DFT results

We ran r²SCAN on Mg5Rh6Al (Immm) and found that its maximum ρλ over the transport axes is 9.67 ×10⁻¹⁶ Ω m².
We ran r²SCAN+rVV10 on LaAg3Cl6 (No. 148) and found that its Cl 3p-band center vs. VBM (occupied states) is -2.61 eV.
When NH4FeBP2O8(OH) (P21/c) is calculated with r²SCAN+U, the separation of the two highest valence bands in the VBM spin channel is 0.00 eV.
We ran r²SCAN on Na2Zn3SnP4 (No. 8) and found that its hull distance is 25 meV atom⁻¹, its E_coh per atom is 2.75 eV/atom, its volumetric mass density is 3.91 g/cm³ and its formation enthalpy with spin-orbit coupling is -0.416 eV/atom.
When C10H12N2O4Zn (No. 13) is calculated with r²SCAN+rVV10, the average N Bader charge is -1.17 e, the average H Bader charge is 0.19 e, the average Zn Bader charge is 1.28 e, the average C Bader charge is 0.39 e and the average O Bader charge is -1.26 e.
We ran r²SCAN+rVV10 on AsCl11 (P-1) and found that its density of states effective mass for electrons is 2.8 m_0, its effective density of states in the conduction band at room temperature is 1.2e+20 per cm³, its gap to the next-higher conduction band is 0.66 eV, its effective mass of a hole (m*h) is 10 m_0, its mdh* is 12 m_0 and its valence-band effective DOS at room temperature is 1e+21 per cm³.
We ran r²SCAN on Gd3Os2O10 (No. 2) and found that its maximum ρλ over the transport axes is 257 ×10⁻¹⁶ Ω m².
When La2TcO5 (No. 87) is calculated with r²SCAN, the hull distance is 0.0 meV atom⁻¹, the E_coh per atom is 6.55 eV/atom and the volumetric mass density is 6.34 g/cm³.